First-principles data

HSE predicts that Rb2Ag2ZrSe4 (C222) (under 2 GPa pressure) has an atomic volume of 28.7 A^3/atom.